According to r2SCAN+rVV10, a surface O atom (bonded to 2 Zr, and to Hf of the adsorbate; level with the adsorbate-free surface's top heavy atom) beside the adsorbed product of the step Hf(NEtMe)4 → Hf(NEtMe)3* + NEtMe* on bare (-111) surface of monoclinic ZrO2 (adsorption density 0.75 nm⁻²) (remark: the product may have lower forms) has a shortest O-Zr bond distance of 2.05 Å, a maximum O–Zr bond length of 2.17 Å and an oxygen–hafnium bond distance to the adsorbate of 2.02 Å.